DFT results

Calculations on the reaction [C2H2N3]* + MoO2Cl2 → Cl* + [C2H2N3]MoO2Cl* at a full inhibitor layer of 1,2,4-triazole (bound by triazole → C2H2N3* + ½ H2; 5.6 per nm²) on clean TiN(100) surface (supercell area 1.78 nm², p_gas = 10 Pa) with transition-state theory on r²SCAN+rVV10 (remark: not checked against measurements; from a constrained structure, not a true saddle; with estimated vibrations) yield a lg(A/s⁻¹) for the forward reaction of the adsorbed reactant, T = 400 °C of 13.2 and a log k (base 10, k in s⁻¹) for the surface reaction from the adsorbed state at 400 °C of -20.7.
Calculations on the reaction O-H* + WF6 → O-WF5* + HF at a full inhibitor layer of bis(dimethylamino)dimethylsilane (bound by SiMe2(NMe2)2 + H* → SiC4H12N* + C2H7N; 1.8 per nm²) on amorphous Al2O3 with 7.2 OH per nm² (1.11 nm² cell, gas at 10 Pa) with transition-state theory on r²SCAN+rVV10 (remark: not checked against measurements; from a constrained structure, not a true saddle; one patch of a glass that a learned potential made; the slab has a lower form; the top may be a constrained point on the way into the layer; with estimated vibrations) yield a lg(A/s⁻¹) for the forward reaction of the adsorbed reactant, T = 400 °C of 12.2 and a log k (base 10, k in s⁻¹) for the surface reaction from the adsorbed state at 400 °C of 8.6.
With transition-state theory on r²SCAN+rVV10, we obtain for the reaction [O]* + Hf(NMe2)4 → NMe2* + [O]Hf(NMe2)3 (Hf(NMe2)4 = tetrakis(dimethylamido)hafnium) at a full inhibitor layer of butanoic acid (bound by nPrCOOH → C4H7O* + O* + ½ H2; 4.0 per nm²) on clean W(110) (supercell area 1.48 nm², p_gas = 10 Pa) (remark: not checked against measurements; an upper limit; from a constrained structure, not a true saddle; the true top may be higher; with estimated vibrations) a lg(A/s⁻¹) for the forward reaction of the adsorbed reactant, T = 250 °C of 8.5 and a log k (base 10, k in s⁻¹) for the surface reaction from the adsorbed state at 250 °C of -9.3.
With transition-state theory on r²SCAN+rVV10, we obtain for the reaction O-H* + HfCp2Cl2 → O-Hf(C5H5)Cl2* + CpH (HfCp2Cl2 = dichlorobis(cyclopentadienyl)hafnium) on amorphous MoO3 with 4.1 OH per nm² (a model of molybdenum's native oxide) (1.46 nm² cell, gas at 10 Pa) (remark: this method missed its lab check on sticking probabilities; an upper limit; from a constrained structure, not a true saddle; one patch of a glass that a learned potential made; with estimated vibrations) a lg(A/s⁻¹) for the forward reaction of the adsorbed reactant, T = 250 °C of 13.0 and a log k (base 10, k in s⁻¹) for the surface reaction from the adsorbed state at 250 °C of 2.2.